DFT results

Calculations on Mn2(CO)10 adsorbed on bare Cu(111) (coverage 0.67 per nm², intact) with r2SCAN+rVV10 (remark: at best metastable, as a reacted form is lower in r2SCAN+rVV10) yield a shortest nonbonded distance from adsorbate O to surface Cu of 2.95 Å.